Calculated properties

EAM (force field) run on WMo6 (Fmmm) finished: arithmetic mean of the Voigt and Reuss shear moduli = 128.9 GPa, Young's modulus E in the Hill approximation = 333.9 GPa, Poisson's ratio (Voigt–Reuss–Hill average) = 0.295, longitudinal acoustic velocity (polycrystalline average) = 6.214 km s⁻¹, transverse acoustic velocity v_T in polycrystalline form = 3.350 km s⁻¹, θ_D from elastic constants = 444.8 K
MACE-MPA-0 (machine-learned potential) run on MgBi2SnO6 (R3) finished: arithmetic mean of the Voigt and Reuss shear moduli = 39.22 GPa, Young's modulus E in the Hill approximation = 102.2 GPa, elastic modulus C11 = 174.0 GPa, elastic modulus C12 = 93.29 GPa, elastic modulus C13 = 36.30 GPa, elastic modulus C33 = 125.7 GPa